Computed values

compound & system & functional & remark & shortest Cu–Cu bond length [Å] & d_max(Cu–Cu) [Å] & distance from surface Cu to the bonded Cl atom of the adsorbate [Å] \\
\hline
bare Cu(111) surface & surface Cu atom (bonded to 9 Cu, and to Cl of the adsorbate; level with the adsorbate-free surface's top heavy atom; one of 9 alike) beside reacted BiCl3 (split into Bi (on Cu) and 3 × Cl (on Cu)), adsorbate coverage of 1.14 per nm² & r²SCAN+rVV10 & other products may be lower & 2.47 & 2.58 & 2.37 \\